Calculated properties

DD-PBE0 on HSE06 geometries predicts that a Mg–C defect pair (Mg<sub>B</sub>–C<sub>N</sub>) in h-BN (No. 194) (at the measured lattice, charge +1, spin 1/2, about Cs symmetry, nucleus: B with 3 N at 1.44 Å, 1.44 Å from the atom with the most spin, mean of 2 alike) has an a<sub>iso</sub>(¹¹B) of -7.97 MHz, a b(¹¹B) (A∥ = a + 2b) of 4.52 MHz, a ¹¹B quadrupolar coupling constant C<sub>Q</sub> of 3.74 MHz and a spin density integrated over the atom's Voronoi cell of 0.006 electrons.